Calculated properties

[r²SCAN-D4/SMD//B3LYP-D4] Si–Si bond of the Si cluster SiHF2–SiH3 oxidized by aqueous H2O2 in the presence of F⁻, 1 mol dm⁻³ preassociated etchant, 3 further water molecules treated explicitly, oxidation in more than one elementary step (remark: this method missed its lab check): ΔG‡(25 °C, largest rise from reactants or any earlier minimum, incl. off-path) = 36.6 kJ/mol, log10 of the Eyring rate constant per bond (s⁻¹) at 25 °C and 1 M preassociated etchant = 6.4
[DFT-PBEsol] alpha-cristobalite SiO2 (101) surface carrying 4.9 × 10¹⁴ single silanols/cm², band of the bend of OH bonded to Si (mixed with the Si-O stretch of OH bonded to Si; the higher in wavenumber of 2 such; one mode per cell) at the reacting site after the step Hf-O-H* + SiCl4 → Hf-O-SiCl3* + HCl (earlier: HfCl4 binds at O-H and loses Cl as HCl, then H2O replaces the grafted group's Cl with OH, releasing HCl (three times)), in-plane cell area of 1.6 nm² (remark: such values missed their lab check in r2SCAN+rVV10; another conformer than in r2SCAN+rVV10; the product may have lower forms): harm. freq. = 1066 1/cm
[DFT-r2SCAN] alpha-Al2O3 (R-3c), C on O's site next to Ge on Al's site, in its lowest form at each charge (remark: the supercell may bias an open shell's anisotropy; not checked against measurements): lowest principal elastic dipole moment at charge 0 (positive sign: defect expands the lattice) = 7.2 eV, intermediate eigenvalue of the elastic dipole tensor in charge state 0 (positive for lattice expansion) = 12.3 eV, highest principal component of the elastic dipole tensor, P_max (charge state 0, positive for expansion of the host) = 14.2 eV
[r²SCAN ΔSCF] a-InGaO (In:Ga = 1:5), metal with a share of the trapped electrons at an O vacancy holding one H (charge -1; with two electrons trapped on metals) (remark: not checked against measurements; a learned potential made the glass; some sites may ionize in a larger cell; some sites aren't minima in HSE06; some sites include a lasting rearrangement of the glass; most sites are probably less stable than at charge +1): dispersion (1 s.d.) of gallium 2p core-level shifts among the 42 such sites occupied by gallium = 0.30 eV
[harmonic transition-state theory on RPBE//rev-vdW-DF2] H2 dissociation (H2* → 2 H*) on Rh(211) with 2.2 preadsorbed Cp ligands per nm², in-plane cell area 1.78 nm² (remark: the layer rearranges into a higher form than its reference, and a lower one may exist): log10(k_rev/s⁻¹) at 300 °C, per site at unit coverages = 1.2, log10 of the unblocked reaction probability per gas-surface encounter at 300 °C (no blocking by the layer) = -8.6
[DFT-PBEsol] W (#229), ordered Cu-for-W substitution (1 per 16 W sites), neutral W15Cu supercell, space group Pm-3m: mean lattice parameter ⟨a⟩ (host-cell basis) = 3.142 Å
[r²SCAN+rVV10 on rev-vdW-DF2 geometries] adsorbate-free Ta(110) surface, ordered monolayer of the phosphonic acid C11H23O3P (R-PO(OH)2 → RPO3H* + ½ H2, R = undec-10-enyl), 2-molecule cell, 5.21 molecules/nm² (remark: not checked against measurements): grafting energy per molecule from the vapour onto the ungrafted surface (favourable when negative) = -3.89 eV, φ (uncoated substrate) = 5.00 eV
[DFT-r2SCAN] O-site N near the a-SiO2/a-InGaZnO4 interface, at a depth of 0.3 Å in amorphous SiO2 from interface 1, with 1 In, 1 Si and 1 Zn nearest neighbors (remark: one site in one model; includes a wider rearrangement of the stack; not converged with the cell's size; the same calculation in HSE06 missed its lab check): (+1/-1) charge transition level above the VBM of amorphous InGaZnO4 = 1.18 eV
[HSE06 ΔSCF on r²SCAN+rVV10 geometries] bare anatase TiO2(101), Al atom (bonded to 3 C, and to O of the surface) of intact adsorbed AlMe3, coverage 0.86 per nm² (remark: its lab check passed, but had no case like this; its calibration, in a metal, may not carry over): Al 2p3/2 core-level binding energy (CLBE, from the surface's pre-adsorption vacuum level, aligned to one measured peak) = 77.75 eV
[RPBE] PtSi (#62), isostructural with MnP, with b the shortest axis and c the longest (remark: in r2SCAN the structure is unstable, or nearly so, even before it's strained): cell length a = 5.686 Å, length of lattice vector b = 3.645 Å, lattice parameter c = 6.021 Å [lab value: a = 5.93 Å (oP8, on the paper's own axes)]
[DFT-r2SCAN] fluorine interstitial in low-density a-InGaZnO4 with a density of 5.53 g cm⁻³, averaged over sites (remark: a learned potential made the glass; not checked against measurements; a lower hop is often missed; one hop doesn't show how mobile it is): lowest energy barrier for one F jump between sites at charge state -1 = 1.14 eV
[ωB97M-V//ωB97X-D3(BJ)] gaseous Rh(NH2)3F3 (remark: spin-contaminated): energy of the quartet relative to the doublet = 10.3 kJ/mol
[r²SCAN + T-matrix] baddeleyite (ZrO2), zirconium-site arsenic, defect charge of -1 (remark: not checked against measurements; the defect's scattering is probably a little low; a charged defect's resonance can depend on the cell's size; the host's anharmonic force constants fit less well than usual): lowest-lying phonon scattering resonance frequency, phase-shift derived, sharp or broad = 8.3 THz
[harmonic transition-state theory on rev-vdW-DF2] SiBr3I* dissociation to SiBr3* and I* on C54-phase TiSi2(131) with mixed Si/Ti termination (indexed with a < b < c) (remark: this method missed its lab check on barriers; it probably has a faster way to split; no saddle, as the path falls straight to the products): log10(k_rev/s⁻¹) at 300 °C, per site at unit coverages = 0.7, log10 of the fraction of gas-phase collisions with the surface that lead to reaction at 300 °C = 0.0
[HSE06-D3(BJ) on r²SCAN+rVV10 geometries] one O atom on free-standing graphene with a single C vacancy whose 3 rim atoms are replaced by N (remark: r2SCAN+rVV10 missed the one such barrier measured; bonds of the sheet break open; partly strain, at r2SCAN+rVV10's lattice constant): barrier to cross the sheet from the site where it first adsorbs = 2.49 eV, energy at the permeation saddle point (free-atom limit taken as zero) = -0.19 eV, through-sheet TS energy relative to ½ O2 = 2.49 eV, energy at the highest point of the path through the sheet, relative to an adatom on the pristine sheet = 1.41 eV
[optB86b-vdW] HfSSe (S-Hf-Se from the bottom) on HfS2 bilayer with the top layer displaced halfway from the AbC AcB toward the AbC BaC stacking, stacking listed bottom to top, anions in uppercase, layers strained to a common in-plane lattice constant (remark: not checked against measurements; sensitive to the choice of valence shells): total energy minus that of the AbC AcB-stacked structure = 11.15 meV per unit cell, vertical distance between the nearest atomic planes of adjacent layers = 3.111 Å
[DFT-HSE06] c-Si, sulfur-platinum pair (S_{Si}–Pt_{Si}), charge +1, spin 1/2, about C1 symmetry, nucleus: Pt with 3 Si at 2.33 to 2.35 Å and 1 S at 2.45 Å, part of the defect and with the most spin (remark: transition-metal guests' couplings missed their lab check; much of the isotropic part may be the PAW potential's error; the orbital term is left out, and may be large): smallest-magnitude principal value of the ¹⁹⁵Pt hyperfine tensor = 293 MHz, intermediate-magnitude principal value of the ¹⁹⁵Pt hyperfine tensor = -572 MHz, largest-magnitude principal ¹⁹⁵Pt HFCC = -613 MHz, core-polarisation contribution to the ¹⁹⁵Pt Fermi-contact hyperfine constant = -119 MHz
[DFT-r2SCAN] TaC (#225), bound P–vacancy pair, with the vacancy on the Ta site,, P coordinated by 3 C, vacancy formation energy included, P referenced to P2 gas and removed Ta to elemental Ta (remark: not checked against measurements): heat of solution without zero-point correction = 3.68 eV, E_sol (with ZPE) = 3.72 eV
[r²SCAN+rVV10] orthorhombic (Pca2_1) ZrO2(001) ferroelectric capacitor with Ti-terminated TiN(111) electrodes at zero bias, 8 cation planes thick, rock-salt TiN strained to fit the film, abrupt single-domain model, polarization counted from cubic fluorite, polarized from bottom to top, with one O moved from the film's outermost layer into the electrode at the bottom interface, one per 80 Å², neutral cell (remark: not checked against measurements; an electrode reconstructed; the defect may be spread over several sites): vacancy–Zr NN distance in the optimized structure = 1.88 Å, vacancy–O NN distance in the optimized structure = 2.39 Å, post-relaxation distance between the moved O and the closest Ti = 2.12 Å, post-relaxation distance between the moved O and the closest N = 2.94 Å
[HSE06 on r²SCAN+rVV10 geometries] monolayer NbOI2 in the NbOI2-type structure, biaxially strained by -1%, initialized in a polar state and then relaxed (remark: not checked against measurements): calculated E_gap = 1.60 eV
[r²SCAN ΔSCF on HSE06 geometries] amorphous Al2O3/amorphous SiO2 heterostructure, O atom (bonded to 3 Si at 1.70 to 1.81 Å; 3.6 Å from the defect's centre; 3.6 Å into the amorphous SiO2 from the interface) at an O vacancy (charge +2; 2.9 Å into the amorphous SiO2 from the interface) in a stack (remark: atoms' shifts narrowly missed their lab check; one small model of the interface; includes this model's interface dipole): ΔBE(O 1s) vs. the interior mean of defect-free amorphous Al2O3 = 3.93 eV
[r²SCAN on HSE06 geometries] wurtzite ZnO, zinc-site potassium, charge 0, spin 1/2, about Cs symmetry, nucleus: O with 3 Zn at 2.04 to 2.07 Å and 1 K at 2.39 Å, with the most spin: e²qQ/h for ¹⁷O = -3.02 MHz, net unpaired spin inside the atomic Voronoi polyhedron = 0.394 electrons
[DD-PBE0 on HSE06 geometries] wurtzite AlN (P63mc), Re on Al's site, charge -1, spin 5/2, about C3v symmetry: integrated spin density summed over all Al sites = 0.50 electrons, integrated spin density summed over all N sites = 1.06 electrons, integrated spin density summed over all Re sites = 3.43 electrons
[optB88-vdW//rev-vdW-DF2] Si3H8* + I* → SiH3SiH2SiH2* + HI* on the Si-terminated HfSi(210) surface (b < c < a) (remark: not checked against measurements; an adsorbate has partly split): reaction energy relative to isolated adsorbed species, without coadsorbate interactions = 1.07 eV
[r²SCAN+rVV10] hexagonal CdSe, cadmium-site palladium: nearest-neighbor Pd-Se distance (charge state 0) = 2.51 Å, Δr(Pd) from the lattice site, q = 0 = 0.11 Å, nearest-neighbor Pd-Se distance (charge state -1) = 2.49 Å, Δr(Pd) from the lattice site, q = -1 = 0.30 Å
[DFT-r2SCAN] O₂Si≡Si• centre near the SiO2/Si(110) interface, 1.4 Å into the amorphous SiO2 from interface 1, total charge -1, reaction: Si-H → H in one of that atom's back bonds (remark: one path at one site in one model; the bonds that change differ from those named; the same calculation in HSE06 missed its lab check): energy of the transition state relative to the neutral passivated site alone and an electron at the conduction edge of Si = 2.86 eV
[PBEsol on HSE06 geometries] 4H-SiC (#186), silicon-site mercury, 4H polytype, charge +1, spin 3/2, on the hexagonal site of Si, about C3v symmetry, nucleus: Si with 4 C at 1.86 to 1.89 Å, 1.86 Å from the atom with the most spin, mean of 6 alike: net unpaired spin inside the atomic Voronoi polyhedron = 0.016 electrons
[DFT-r2SCAN] CuAu-I ordered InGaAs2, tin-carbon pair (Sn_{In}–C_{As}), In and Ga in alternate (001) planes (the real alloy is mostly random), charge 0, atom: Sn with 1 C at 2.21 Å and 3 As at 2.65 to 2.67 Å, part of the defect: ground-state Bader charge of Sn = 0.99 e
[PW6B95-D3(BJ)//ωB97X-D3(BJ)] gas-phase reaction GeCl4 + HN(CH3)2 → GeCl3N(CH3)2 + HCl: reaction enthalpy ΔH_r (298 K) = 32.8 kJ/mol
[binary-encounter-Bethe (BEB) theory on G0W0 levels//ωB97X-D3(BJ)] gaseous PO(OMe), name: methoxooxophosphorus (remark: not checked against measurements): Maxwellian electron-impact ionization rate coefficient at T_e = 2 eV = 1.1e-16 m³/s, Maxwellian electron-impact ionization rate coefficient at T_e = 3 eV = 1.2e-15 m³/s, Maxwellian electron-impact ionization rate coefficient at T_e = 5 eV = 9e-15 m³/s, Maxwellian electron-impact ionization rate coefficient at T_e = 10 eV = 5.4e-14 m³/s
[binary-encounter-Bethe (BEB) theory on G0W0 levels//ωB97X-D3(BJ)] gaseous SbMe2(NEt2), name: (diethylamido)dimethylantimony (remark: not checked against measurements): electron-impact TICS at 50 eV = 25.3 Å², electron-impact TICS at 70 eV = 26.2 Å², electron-impact TICS at 100 eV = 25.0 Å², electron-impact TICS at 200 eV = 19.3 Å², electron-impact TICS at 500 eV = 11.1 Å², electron-impact TICS at 1000 eV = 6.67 Å²
[ωB97X-D3(BJ)] gaseous BCl2(NC4H8)⁻, doublet, anion of: dichloro(pyrrolidino)borane (remark: the ion is at best metastable): Hirshfeld charge of the boron atom = -0.10 e, Hirshfeld charge q(Cl) per atom = -0.28 e, Hirshfeld charge on the pyrrolidino ligand = -0.34 e, unpaired spin population on boron from Hirshfeld analysis = 0.61, Hirshfeld spin population per Cl atom = 0.10, Hirshfeld spin population on the pyrrolidino ligand = 0.19